DFT results

MgGeP2 [I-42d] by DFT (LDA) (remark: doubtful: it includes the strain energy of another functional's geometry) -> ΔHf -0.31 eV/atom
Sn3Cd2HgTe6 [P3m1] by r2SCAN+SOC (remark: doubtful: it includes the strain energy of another functional's geometry) -> ΔHf -0.21 eV/atom